Simulation summary

1. Al1 Ir1 in Pm-3m, no. 221, W diffusion by exchange with a vacancy, substitutional on the Ir site, paired with V_Ir: r²SCAN (remark: this method missed its lab check; the ideal crystal is unstable in this method; may not be converged with the cell's size; a structure wasn't relaxed in its final electronic state; an upper bound) activation energy for diffusion with a frozen-in vacancy concentration 5.38 eV
2. interstitially incorporated Au in amorphous Ru72B28, atom relaxed after insertion at the largest voids, unweighted mean over sites: RPBE on r2SCAN geometries (remark: not checked against measurements; a learned potential made the glass; some hops end in hardly any well) solution energy at the saddle point of the lowest-barrier hop, relative to bulk Au 4.07 eV
3. F-Si(100) surface (2×1, 1 F on each dimer atom), etch step (*Si)SnF3 → *SiF + SnF2(g) (SnF2 leaving; once the site has reacted with 2 F2; Sn in place of the reacting Si atom), 1.18 nm² slab model: r2SCAN+rVV10 (remark: its k-points omit Γ, so the gap may be too wide) calculated energy gap E_g of the thin slab with its surface states prior to the reaction 1.63 eV
4. titanium trialuminide (TiAl3) in I4/mmm, no. 139, D0₂₂, [001] uniaxial-stress tension (transverse and shear stresses zero): RPBE Cauchy stress at 1% tensile strain 1.89 GPa, Cauchy stress at 2.5% tensile strain 4.63 GPa, Cauchy stress at 5% tensile strain 8.80 GPa, Cauchy stress at 7.5% tensile strain 12.4 GPa, Cauchy stress at 10% tensile strain 15.4 GPa, Cauchy stress at 12.5% tensile strain 17.8 GPa
5. [GeCl2(OH)2]²⁻ dianion in the aqueous phase, seesaw-shaped, spin multiplicity 1: ωB97M-V/SMD//B3LYP-D4 with no outer waters Ge IAO atomic charge 0.68 e, average IAO charge per Cl ligand -0.76 e, mean IAO partial charge on the OH ligands -0.58 e, max q_IAO(H) 0.369 e
6. titanium mononitride (TiN), diffusion of the Mn_Ti-V_Ti complex, path: the lowest for long-range travel: PBEsol (remark: a rival form or path lies close; not checked against measurements) energy barrier to migration with the cell volume changed hydrostatically by +1.5% 3.132 eV
7. hydroxylated β-Ga2O3(010) surface with 5.8 terminal and 5.8 bridging OH groups per nm², surface Ga atom (bonded to 5 O, and to N of the adsorbate; 1.7 Å below the adsorbate-free surface's top heavy atom) beside the adsorbed product of the step O-H* + Ti(NMe2)4 → O-Ti(NMe2)3* + HNMe2, surface coverage 0.73 nm⁻²: r2SCAN ΔSCF on r2SCAN+rVV10 geometries (remark: its lab check passed, but had no case like this; the product may have lower forms) Ga 2p3/2 chemical shift referenced to the substrate's own Ga 2p3/2 line -0.38 eV, Ga 2p3/2 CLS in the initial-state approximation, relative to the substrate peak -0.28 eV, core-hole screening contribution to the Ga 2p3/2 BE shift relative to the substrate signal -0.10 eV
8. a free-standing (011) film of 4 cation layers cut from polar orthorhombic (Pca21) Hf0.5Zr0.5O2, polar axis c, Hf and Zr in alternate planes, with 1 × (OH⁻ added on the positive face and H⁺ added on the negative face) per 37 Å² cell: HSE06 on r2SCAN+rVV10 geometries (remark: not checked against measurements; the bare film is only metastable; sensitive to the arrangement of H) ionisation energy minus that of the adsorbate-free film (taken from the bulk valence band edge, mean of both sides) 0.24 eV
9. diamond (Fd-3m) with Sb on 3.12% of the C sites (5.5×10²¹ cm⁻³), periodic array of neutral dopants, at the undoped r2SCAN lattice, no spin-orbit coupling: LAK on r2SCAN geometries (remark: the same calculation in HSE06 missed its lab check) electron optical mass (pristine host, rigid-band model, same carrier concentration) 0.462 m_0, rigid-band unscreened plasma energy of the pristine host at equal electron density 4.07 eV
10. cubic boron nitride, C-vacancy pair (C_B–V_N), charge +1, spin 1/2, about C3v symmetry, nucleus: B with 4 N at 1.56 to 1.57 Å, 5.25 Å from the atom with the most spin, mean of 3 alike: HSE06 (remark: in a test radical the isotropic part was over 25% off the all-electron value) smallest-magnitude principal value of the ¹¹B hyperfine tensor 2.20 MHz, intermediate-magnitude principal value of the ¹¹B hyperfine tensor 2.23 MHz, largest-magnitude principal value of the ¹¹B hyperfine tensor 3.81 MHz, part of the ¹¹B hyperfine constant a_iso due to core-electron spin polarization -0.32 MHz
11. amorphous Ga-Zn oxide (Ga:Zn = 2:1), O atom (bonded to 3 Ga and 1 Zn; 3.09 Å from the defect) at interstitial H (charge -1; as a hydroxyl; nearest metals Ga at 2.4 Å, Ga at 2.6 Å, Ga at 2.8 Å, Ga at 2.9 Å and Ga at 3.1 Å): r²SCAN (remark: such values missed their lab check; a learned potential made the glass; metals trap two of the electrons) oxygen-17 quadrupolar coupling C_Q 3.79 MHz, asymmetry parameter η of the electric field gradient tensor 0.30
12. α-quartz silicon dioxide in P3_221, no. 154, C-C pair (C_O–C_Si), most favourable atomic arrangement for each defect charge: DD-r2SCAN (remark: depends on the cell's size; not checked against measurements) lowest eigenvalue of the elastic dipole tensor in charge state 0 (positive for lattice expansion) -12.7 eV, P_2 (q = 0), elastic dipole tensor eigenvalue with P_1 ≤ P_2 ≤ P_3 (positive for expansion) 0.8 eV, largest eigenvalue of the defect force-dipole tensor at charge 0 (positive when the defect expands the lattice) 9.3 eV
13. HF-covered Ge(110):H (one H atop each top-layer Ge atom, 0.7 adsorbed HF per nm²), A = 1.36 nm² per surface cell: r2SCAN+rVV10 (remark: a rebuilt layer, which a real surface needn't reach; this method missed its lab check on level shifts) vacuum level shift relative to the unmodified surface, referenced to the electrostatic potential deep in the slab 0.43 eV
14. the reaction CCHCC(O)CH2CH2CC* → CCCH2CH2CO* + CCHC* on Ir(100): r2SCAN+rVV10//rev-vdW-DF2 (remark: the same calculation in rev-vdW-DF2 missed its lab check) activation energy (E_a) relative to the adsorbed reactant state 1.05 eV
15. indium gallium zinc oxide (ZnInGaO4) in R3m, no. 160, H interstitial (H_i), ordered host, 1×10²⁰ defects per cm³ in charge state +1, at 300 K, within the RTA, excluding free-carrier scattering: PBEsol (partly with r2SCAN force constants) + T-matrix and Boltzmann transport (remark: the same calculation in r2SCAN missed its lab check on dopants that give free carriers; the defect's scattering is probably a little low; the real, disordered material conducts heat much less well; rough, as an atom is too loosely held to be harmonic) phonon mean-free-path threshold below which 50% of heat conduction occurs 180 nm
16. NH2/NH-terminated β-Si3N4(0001) (6.0 NH2/nm², 6.0 NH/nm²), etch step (*N)TiF3 + HCl(g) → *NH + TiClF3(g) (HCl breaking the last Ti-N back bond; once the site has reacted with 2 HF; Ti in place of the reacting Si atom; the site also has a dative bond to *NH; the site also has a dative bond to *NH2), 1.50 nm² slab model: r2SCAN+rVV10 (remark: the reference surface relaxed to a lower form) pre-reaction highest occupied energy level of the slab with respect to vacuum -4.82 eV, vacuum-aligned LUMO level of the starting slab -2.28 eV, difference in outward supercell dipole between the transition state and the starting surface (TS minus surface) 0.12 e Å